Calculated properties

r2SCAN predicts that CaPtSn3 [I4mm] has a n(Pt 5d) per atom summed over filled states of 9.1, a band center ε_5d − E_F of occupied Pt states of -3.94 eV, a n(Sn 5s) per atom summed over filled states of 1.5, a band center ε_5s − E_F of occupied Sn states of -7.51 eV, a n(Sn 5p) per atom summed over filled states of 2.8 and a band center ε_5p − E_F of occupied Sn states of -3.46 eV.
r2SCAN gives RhS3Sb [Pnma] a mean net atomic charge of Rh from Bader analysis of 0.62 e, a mean net atomic charge of Sb from Bader analysis of 1.23 e and a mean net atomic charge of S from Bader analysis of -0.61 e.
r2SCAN+rVV10 gives ISTm [Pmmn] a closest Tm–S contact distance of 2.66 Å and a closest Tm–I contact distance of 2.98 Å.
r2SCAN gives AlCuPt2 [P4/mmm] a stiffness coefficient c11 of 327 GPa, a stiffness coefficient c12 of 155 GPa, a stiffness coefficient c13 of 181 GPa, a stiffness coefficient c33 of 276 GPa, a stiffness coefficient c44 of 110 GPa and a stiffness coefficient c66 of 125 GPa.
HSE06 gives CeNCl [R-3m] a calculated E_g^dir of 2.24 eV and a calculated E_g (with SOC) of 2.13 eV.
r2SCAN predicts that As3Rh4Sn [Imm2] has a mean interband ε″ (800–2500 nm) of 31.
r2SCAN+rVV10 gives Y5AsSe5 [C2/m] an Y-4d N(E_F) per eV per Y atom of 0.52, an As-4s N(E_F) per eV per As atom of 0.002, an As-4p N(E_F) per eV per As atom of 0.063 and a Se-4p N(E_F) per eV per Se atom of 0.052.
r2SCAN+rVV10 gives Cs3La2NpS6 [C2/m] an E(VB) − E(VB−1) in the spin channel of the valence-band maximum of 0.00 eV.
r2SCAN shifted to the HSE06 gap predicts that BaZn2(PO4)2 [R-3] has a static refractive index n(0) of 1.72, an ε_inf of 2.95, an index of refraction at 589 nm of 1.73, a birefringence in the long-wavelength limit of 0.001, a birefringence at a wavelength of 589 nm of 0.002 and a V_d of 71.
r2SCAN predicts that MnPa2Se6 [P21/c] has a VBM-referenced center of mass of the occupied Se 4p partial DOS of -3.21 eV.
r2SCAN gives ordered Rb0.5K0.5InO [Cm] an average Bader volume of Rb of 26.6 Å^3, an average Bader volume of K of 22.0 Å^3, an average Bader volume of In of 32.1 Å^3 and an average Bader volume of O of 15.9 Å^3.
r2SCAN shifted to the HSE06 gap gives AgNa2NpO6 [C2/m] (remark: Its Ag is formally divalent, but has no moment here. Opposed spins weren't tried, and may lie lower and have a far wider gap, so this state and its values may be false) a static refractive index n(0) of 2.37, an ε_inf of 5.62, an index of refraction at 589 nm of 2.83, a birefringence in the long-wavelength limit of 0.511, a birefringence at a wavelength of 589 nm of 1.039 and a direct absorption edge (α = 1 μm⁻¹) of 2.20 eV.